Within N12, a tin substitutional on titanium in D019 Ti$_{3}$In (1 out of 18) is found to have an energy of substitution of -0.27 eV.
Within PET-OMat-S (machine-learned potential), an iridium substitutional on cobalt (site 2 of 3) in Co$_{3}$NiSi$_{2}$ (No. 31) (1 out of 12) is found to have an energy of substitution of 0.04 eV.
A lead substitutional on tin (5-fold site) in Ba$_{2}$Pd$_{4}$Sn$_{3}$Bi (No. 21) (1 out of 9) was studied in r2SCAN, where its energy of substitution equals 0.37 eV.
Within HSE06, a titanium substitutional on lutetium in pyrochlore Lu$_{2}$Sn$_{2}$O$_{7}$ (1 out of 8) (remark: doubtful: it includes the strain energy of another functional's geometry) is found to have an energy of substitution of 2.73 eV.